First-principles data

Q: What does scalar-relativistic LDA give for an isolated pair of neutral K and Br atoms (lowest electronic state found, relative to the separate atoms) (remark: not checked against measurements)?
A: The interaction energy (1.1 Å apart) is 82.94 eV, the interaction energy (1.2 Å apart) is 55.44 eV, the interaction energy (1.3 Å apart) is 38.05 eV, the interaction energy (1.4 Å apart) is 26.83 eV, the interaction energy (1.5 Å apart) is 18.60 eV and the interaction energy (1.6 Å apart) is 12.27 eV.

Q: What does rev-vdW-DF2 give for the cyclo-CH$_2$CH$_2$CH$_2$CH$_2$CH adsorption structure on NiAl(110) with Al/Ni surface termination (remark: this method missed its lab check)?
A: The formation energy (against CH4(g) and H2(g)) is 4.05 eV.

Q: What does PBEsol give for the step along [-12-10] on the (10-10) surface of Ru [P63/mmc] (unreconstructed, terrace ending in a close pair of planes, one layer high, from the vicinal (20-21) surface with terraces 8.5 Å wide, second lowest-energy edge termination in PBEsol, whose least coordinated atom is Ru with 6 neighbours) (remark: the same calculation in r2SCAN+rVV10 missed its lab check)?
A: The step formation energy per period is 783 meV and the step formation energy per length is 291.5 meV/Å.

Task: estimate the PBEsol + Landauer transport result for N segregants at the asymmetric 52.2° Σ75 (3 $\bar{4}$ 0)/(2 $\bar{1}$1 10) grain boundary in fcc Cu (lowest-energy configuration from the search, coverage 4.17 nm⁻²) (remark: the same calculation in r2SCAN missed its lab check on pure metals' clean boundaries; the solute changed the boundary's structure).
Answer: specific resistance added to the clean boundary's 0.492 fΩ m², specific resistance 0.688 fΩ m², mean electron reflection probability 44.6 % and Landauer conductance per area 0.6481 ×10¹⁵ S/m²

Task: estimate the r2SCAN+SOC + Boltzmann transport with a constant mean free path result for A15 Mo$_3$Ga (geometry optimized at the r²SCAN level) (remark: not checked against measurements).
Answer: transverse orbital magnetoresistance Δρ/ρ (averaged over three axes, with field times mean free path at 100 T nm) 1.4 %, transverse orbital magnetoresistance Δρ/ρ (averaged over three axes, with field times mean free path at 1000 T nm) 32 %, longitudinal orbital magnetoresistance Δρ/ρ (averaged over three axes, with field times mean free path at 100 T nm) 0.18 % and longitudinal orbital magnetoresistance Δρ/ρ (averaged over three axes, with field times mean free path at 1000 T nm) 2.6 %

Q: What does r2SCAN give for Ga replacing Al (Ga$_{Al}$) in CuAl$_2$ [I4/mcm] (remark: not checked against measurements)?
A: The formation energy relative to that of Ga's most stable site (extreme Cu-rich limit, where a native defect costs no energy) is 0.00 eV, the formation energy relative to that of Ga's most stable site (extreme Al-rich limit, where a native defect costs no energy) is 0.26 eV and the formation energy relative to that of Ga's most stable site (chemical potentials midway between their two extremes) is 0.00 eV.

Q: What does transition-state theory on optB88-vdW//r2SCAN+rVV10 give for the reaction [C2H3O2]* + Ru(EtCp)2 → EtCp* + [C2H3O2]Ru(EtCp) (Ru(EtCp)2 = bis(ethylcyclopentadienyl)ruthenium) at a full inhibitor layer of acetic acid (bound by AcOH + OH* → C2H3O2* + H2O; 0.7 per nm²) on methylated a-SiO$_2$ (SiOCH model) with 2.8 Si-CH$_3$ and 1.4 OH per nm² (1.45 nm² surface unit cell, gas-phase pressure of 10 Pa) (remark: not checked against measurements; a higher saddle may lie on the way; from a constrained structure, not a true saddle; one patch of a glass that a learned potential made; the slab may have a lower form; with estimated vibrations)?
A: The log10 of the net rate per site in s⁻¹, ignoring competing reactions (150 °C) is -26.2, the log10 of the net rate per site in s⁻¹, ignoring competing reactions (250 °C) is -21.2 and the log10 of the net rate per site in s⁻¹, ignoring competing reactions (350 °C) is -17.9.

Task: estimate the RPBE//r2SCAN+rVV10 result for the reaction Hf(HCOO)* + 3 F* → Hf vacancy + HfF3(HCOO)(g) at a top Hf atom (originally bonded to 6 F) on HfF$_4$ surface with (100) orientation (in-plane supercell area: 1.52 nm2) (remark: not checked against measurements).
Answer: desorption energy of the etch product 0.86 eV